First-principles data

With r2SCAN+D3(BJ), we obtain for an ordered Mg0.5Cd0.5O(010) slab [Pmmn] (slab thickness = 4.5 Å) a specific surface energy of 1.03 J m⁻².
Calculations on the (101) surface of NiCuIn4 [P4/mmm] (3.6 Å film) with DFT (LDA) (remark: doubtful: it includes the strain energy of another functional's geometry) yield a specific surface energy of 0.91 J m⁻².
With DFT (r2SCAN), we obtain for a Zn2SiO4(101) slab [I-42m] (slab thickness = 4.0 Å) a specific surface energy of 0.83 J m⁻².
With hybrid DFT (HSE06), we obtain for an Al2Ga4Ca3(010) slab [C2/m] (slab thickness = 8.8 Å) (remark: doubtful: it includes the strain energy of another functional's geometry) a specific surface energy of 1.02 J m⁻².